Computed values

Crystal; Symmetry; Functional; Remark; CdSe–CdTe mixing energy (P63mc endmembers as reference) [meV atom⁻¹]
Cd3Te2Se; #36; WC; doubtful: it includes the strain energy of another functional's geometry; 3.561